tetragonal CuRh2Mg3(110) surface (P4/mmm, No. 123), d_slab = 8.9 Å | DFT-r2SCAN | work function 4.19 eV
SnCu2LaSb, thin (110)-oriented layer, ~9 Å thick ({100} of the parent tetragonal lattice), outermost Cu replaced by Ag | optPBE-vdW | work function 4.05 eV
RuAsTe (P21/c), (001) surface, 14.7 Å film | DFT-PBEsol | work function 4.59 eV
Cu (R-3m), (0001) surface, 12.4 Å film | HSEsol (remark: doubtful: the k-mesh, or the interpolation on it, may be too coarse) | work function 4.70 eV; vs measured: Cu (Fm-3m): work function 4.5 eV (photoelectric)
monoclinic Cu2PdPt8(100) surface (C2/m, No. 12), d_slab = 13.4 Å | DFT-r2SCAN | work function 5.12 eV
orthorhombic CoVAs(001) surface (Pnma, No. 62), d_slab = 13.7 Å | DFT-PBEsol (remark: doubtful) | work function 4.28 eV
orthorhombic IrZrP(100) surface (Pnma, No. 62), d_slab = 9.7 Å | DFT-r2SCAN | work function 4.56 eV
TiCu3 (Pmmn), (100) surface, 8.5 Å film | DFT-r2SCAN | work function 4.63 eV
Au3In3Sn2 (Pmm2), (110) surface, 7.1 Å film | WC | work function 4.35 eV
Ir3Ti4, thin (10-10)-oriented layer, t ≈ 13 Å, outermost Ti atoms replaced with Zr | DFT-HSE06 | work function 3.33 eV
Cu3Ni, thin (001)-oriented layer, ~13 Å thick ({10-10} of the parent hexagonal lattice), outermost Cu replaced by Ag | DFT-HSE06 | work function 4.36 eV
CaP3, (110) film, about 11 Å thick, with Sb for the outermost P | DFT-PBEsol | work function 4.34 eV